crystal & method & remark & activation barrier from the adsorbed reactant [eV] \\
\hline
CHCO(ads) → CHC(ads) + O(ads) on the Rh(211) surface & rev-vdW-DF2 & this method missed its lab check & 1.42 \\